| Formula | Symmetry | System | Method | Remark | Surface energy γ [J/m2] |
|---|---|---|---|---|---|
| barium zinc germanide (Ba4Zn4Ge19) | I-43m, cubic | (1 1 0) surface | r2SCAN | may be polar | 0.83 |